Simulation summary

| Formula | Symmetry | Theory | Remark | Debye temperature derived from elastic moduli [K] |
|---|---|---|---|---|
| monoclinic Lu₂Ga₂SiGe₃O₁₄ | C2/m, monoclinic | SevenNet-0 (machine-learned potential) | - | 493.6 |
| ScAgGa | P-6m2 | HSE | - | 351.5 |
| tetragonal Tl₂MgGeS₄ | I4̄2m, tetragonal | GGA-PBEsol | - | 177.0 |
| AlPOSe3 | P1 | GGA-PBEsol | - | 238.7 |
| hexagonal LaIrCu | P6̄m2, hexagonal | GAM | doubtful: it relaxed to a cell whose proportions differ from the given one's by over 8% | 191.2 |
| tetragonal YAgF₄ | P4/mmm, tetragonal | GGA-PBEsol | - | 323.9 |
| monoclinic Au₂AsPS₈ | C2, monoclinic | GGA-PBEsol | - | 186.8 |
| Rb2Mg2SbBi | P4mm | GGA-PBEsol | - | 174.7 |